Computed values

| Crystal | Case | Functional | Remark | Result |
|---|---|---|---|---|
| dissociation step *CH₃OH → *CH₃ + *OH on F/Mo(110) with 10.7 F atoms per nm² already on the surface | supercell area of 1.12 nm² | harmonic transition-state theory on optB88-vdW//rev-vdW-DF2 | the same calculation in rev-vdW-DF2 missed its lab check on clean surfaces' barriers; the layer has a lower arrangement that the search missed; counts from the reactant's rearranged layer; the top may be too high, as its layer is in a higher form than the reactant's; any barrier to entering the layer is left out | log10 of the reactive sticking probability at 300 °C, assuming no blocking by the layer -3.3 |
| reaction Ru(acac)2(CO)2* → Ru(CH3C(O)CHC(CH2)O)(acac)(CO)2* + H* on Ru(0001) precovered with 12.6 Si per nm² | 1.59 nm² cell, acac: acetylacetonate | harmonic transition-state theory on rev-vdW-DF2 | this method missed its lab check on clean surfaces' barriers; the layer has a lower arrangement that the search missed; the barrier may be far too high, as the path may not begin at the reactant's lowest pose; the surface itself rearranges; the layer rearranges into a lower form than its reference; the search may have missed a lower arrangement of the layer; only an estimate, as no saddle converged; may be too fast, as any rise to the separated fragments isn't counted | log10 of the reactive sticking coefficient at 300 °C -6.3 |
| the reaction HCHO* → HCO* + H* on Ir(111) precovered with 1.9 (MeCp) per nm² | 1.61 nm² cell | harmonic transition-state theory on RPBE//rev-vdW-DF2 | any barrier to entering the layer is left out; the saddle is mainly another motion than the bond's breaking | log10 of the reactive sticking probability at 300 °C, assuming no blocking by the layer -5.0 |
| the reaction AlH3(N(CH3)3)* → AlH2(N(CH3)3)* + H* on Al-terminated RuAl(100) precovered with 22.3 Ru per nm² | 1.07 nm² cell | harmonic transition-state theory on optB88-vdW//rev-vdW-DF2 | the same calculation in rev-vdW-DF2 missed its lab check on clean surfaces' barriers; the layer is metastable; may be too fast, as any rise to the separated fragments isn't counted | log10 of the reactive sticking coefficient at 300 °C 0.0 |
| the reaction MoCl5* → MoCl4* + Cl* on Si-terminated tetragonal MoSi2(112) precovered with 16.9 Si per nm² | 1.24 nm² cell | harmonic transition-state theory on optB88-vdW//rev-vdW-DF2 | the same calculation in rev-vdW-DF2 missed its lab check on clean surfaces' barriers; the layer has a lower arrangement that the search missed; the surface itself rearranges; counts from the reactant's rearranged layer; the top may be too high, as its layer is in a higher form than the reactant's; may be too fast, as any rise to the separated fragments isn't counted | log10 of the reactive sticking coefficient at 300 °C 0.0 |
| loss of one Cl atom from adsorbed AlH₂Cl to the Al/Ir-terminated IrAl(110) surface, leaving AlH₂* and Cl* | - | harmonic transition-state theory on rev-vdW-DF2 | this method missed its lab check on barriers | log10 of the reactive sticking coefficient at 300 °C 0.0 |
| SiH₄(ads) → SiH₃(ads) + H(ads) on Rh(111) at a Cl precoverage of 4.0 nm⁻² | supercell area of 1.01 nm² | harmonic transition-state theory on optB88-vdW//rev-vdW-DF2 | the same calculation in rev-vdW-DF2 missed its lab check on clean surfaces' barriers; any barrier to entering the layer is left out; no saddle was found on the path; further bonds break past the saddle | log10 of the reactive sticking probability at 300 °C, assuming no blocking by the layer 0.0 |
| the reaction Cu(acac)2* → Cu(CH3C(O)CHC(CH2)O)(acac)* + H* on Al-terminated θ-CuAl2(001) precovered with 21.9 Cu per nm² | 1.83 nm² cell, acac: acetylacetonate | harmonic transition-state theory on optB88-vdW//rev-vdW-DF2 | the same calculation in rev-vdW-DF2 missed its lab check on clean surfaces' barriers; counts from the reactant's rearranged layer; the top may be too high, as its layer is in a higher form than the reactant's; the layer is metastable; may be too fast, as any rise to the separated fragments isn't counted | log10 of the reactive sticking coefficient at 300 °C 0.0 |